YGeTe₄ (Cmc2₁, orthorhombic)
functional: r2SCAN+rVV10
states at Fermi level with spin-orbit coupling: 0.32 per eV per atom

intermetallic Ba₂Pt₄CuIn₃ (P4̄m2, tetragonal)
functional: r2SCAN meta-GGA
states at Fermi level with spin-orbit coupling: 0.50 per eV per atom

LaIr₂GeSi (I4mm, tetragonal)
functional: r2SCAN meta-GGA
states at Fermi level with spin-orbit coupling: 0.31 per eV per atom

intermetallic Nb₈Au (I4/mmm, tetragonal)
functional: r2SCAN meta-GGA
states at Fermi level with spin-orbit coupling: 0.81 per eV per atom

SrIr3Ge7 (R-3c)
functional: r2SCAN meta-GGA
states at Fermi level with spin-orbit coupling: 0.29 per eV per atom

AuTeSe (P3m1, trigonal)
functional: r2SCAN+rVV10
states at Fermi level with spin-orbit coupling: 0.41 per eV per atom

semi-Heusler copper manganese antimonide
functional: r2SCAN meta-GGA
states at Fermi level with spin-orbit coupling: 0.09 per eV per atom

intermetallic YScPt₆ (P4/mmm, tetragonal)
functional: r2SCAN meta-GGA
states at Fermi level with spin-orbit coupling: 0.75 per eV per atom
cohesive energy with spin-orbit coupling: 5.91 eV/atom

intermetallic Hf₂Au₂Zn₁₅ (R3̄m, rhombohedral)
functional: r2SCAN meta-GGA
states at Fermi level with spin-orbit coupling: 0.24 per eV per atom

intermetallic Nb₂VPt (P4₂/mmc, tetragonal)
functional: r2SCAN meta-GGA
states at Fermi level with spin-orbit coupling: 0.92 per eV per atom
cohesive energy with spin-orbit coupling: 6.07 eV/atom

intermetallic Au₃GaBi₂ (Imm2, orthorhombic)
functional: r2SCAN meta-GGA
states at Fermi level with spin-orbit coupling: 0.38 per eV per atom

intermetallic Y₂Rh₃Au (R3̄m, rhombohedral)
functional: r2SCAN meta-GGA
states at Fermi level with spin-orbit coupling: 0.75 per eV per atom

cesium cobalt americium selenide (CsCoAmSe₃) (Cmcm, orthorhombic)
functional: r2SCAN+rVV10
states at Fermi level with spin-orbit coupling: 0.52 per eV per atom

barium palladium indium antimonide (BaPd₂InSb) (P4/nmm, tetragonal)
functional: r2SCAN+rVV10
states at Fermi level with spin-orbit coupling: 0.34 per eV per atom

Sc6As3TeS2 (C2/m)
functional: r2SCAN meta-GGA
states at Fermi level with spin-orbit coupling: 0.39 per eV per atom

intermetallic SrIrIn₃ (Pnma, orthorhombic)
functional: r2SCAN meta-GGA
states at Fermi level with spin-orbit coupling: 0.53 per eV per atom